Calculated properties

Formula, Symmetry, Case, Theory, Remark, Result
ordered Ga1.25Al0.75NP, Pm, "neutral vacant P site (site 3 of 4), 32-atom simulation cell", r²SCAN, -, computed energy gap between occupied and unoccupied states 0.000 eV
stannite Cu2CdGeSe4, I-42m, "Bi substituting for Se, 1 in 16", BEEF-vdW, -, computed energy gap between occupied and unoccupied states 0.000 eV
Cd2GeAs4, Pnma, "Cd-site Mo, 1 out of 8", HSE, "doubtful: the run may have ended in a false, metastable or unconverged electronic or spin state", computed energy gap between occupied and unoccupied states 0.000 eV
Sr5Sn3, Fmmm, "Si substituting for Sn (8-fold site), 1 in 12", GGA-PBEsol, -, computed energy gap between occupied and unoccupied states 0.000 eV
stannite Cu2CdSnS4, -, "Cu-site Si, 1 out of 8", HSE, -, computed energy gap between occupied and unoccupied states 0.000 eV
ordered Hg0.75Zn0.25S0.5Se0.5, Pmm2, "S-site P (next to 4 Hg), 1 out of 8", rVV10, -, computed energy gap between occupied and unoccupied states 0.000 eV
MoSTe, P-6m2, "Te-site Sb, 1 out of 8", HSE06+D3(BJ), -, computed energy gap between occupied and unoccupied states 0.000 eV
ordered Sn0.4375Si0.0625Ge0.5, P1, "neutral Si antisite on the Ge site (site 1 of 8), 32-atom simulation cell", SG4, -, computed energy gap between occupied and unoccupied states 0.000 eV
K3Ta2BiO9, P-3m1, "Ta-site Hf, 1 out of 4", DD-RSH-CAM, -, computed energy gap between occupied and unoccupied states 0.000 eV; maximum site-projected spin moment 0.178 μ_B
Ba2CuBiO6, I4/mmm, "neutral vacant Cu site, 40-atom simulation cell", r²SCAN, "doubtful: the moment doesn't fit the electron count, so bands are partly filled on this k-mesh", computed energy gap between occupied and unoccupied states 0.000 eV
antiperovskite Sr3SnO, -, "Sn-site Si, 1 out of 7", r²SCAN, -, computed energy gap between occupied and unoccupied states 0.054 eV
zircon GdVO4, -, "O-site Ge, 1 out of 24", HSE, -, computed energy gap between occupied and unoccupied states 1.637 eV; total spin moment m_s of the cell 44 μ_B; maximum site-projected spin moment 6.953 μ_B
MgBi2O6, P42/mnm, "Ga substituting for Mg, 1 in 4", GGA-PBEsol, -, computed energy gap between occupied and unoccupied states 0.000 eV
Ba3W2O9, R-3c, "W-site Ga, 1 out of 4", RS-DDH, -, computed energy gap between occupied and unoccupied states 3.235 eV; total spin moment m_s of the cell 3 μ_B; maximum site-projected spin moment 0.671 μ_B
Sn3Ge3Si, Cm, "neutral H interstitial, 42-atom cell", vdW-DF3-opt1, -, computed energy gap between occupied and unoccupied states 0.000 eV
ordered GaAs0.25Sb0.75, Cm, "neutral vacant As site (site 1 of 2), 32-atom simulation cell", GGA-PBEsol, -, computed energy gap between occupied and unoccupied states 0.000 eV
Y3Sc5N8, P2/m, "neutral Sc antisite on the Y site (site 3 of 3), 32-atom simulation cell", GGA-PBEsol, -, computed energy gap between occupied and unoccupied states 0.000 eV
ordered Sn0.0625Ge0.875Si0.0625, R3m, "neutral vacant Ge site (site 9 of 14), 48-atom simulation cell", rev-vdW-DF2, -, computed energy gap between occupied and unoccupied states 0.000 eV
SrPbHf2O6, Amm2, "O-site N (site 4 of 4), 1 out of 18", GW (G0W0 from r2SCAN), -, computed energy gap between occupied and unoccupied states 2.155 eV
Cd3Hg2Se5, Cm, -, AM05, -, computed energy gap between occupied and unoccupied states 0.000 eV
YbMnSb2, P4/nmm, "neutral Mn vacancy, 32-atom cell", LDA+U, 4f levels left out, computed energy gap between occupied and unoccupied states 0.000 eV
SrSnS2, Pmc21, -, GGA-PBEsol, -, computed energy gap between occupied and unoccupied states 0.081 eV
pyrite-type PdN2, -, "neutral native N interstitial, 48-atom simulation cell", r2SCAN+D3(BJ)-ATM, -, computed energy gap between occupied and unoccupied states 0.000 eV
wolframite NiWO4, -, "O-site C (next to 2 Ni and 1 W), 1 out of 16", r²SCAN, not the ground state, computed energy gap between occupied and unoccupied states 0.138 eV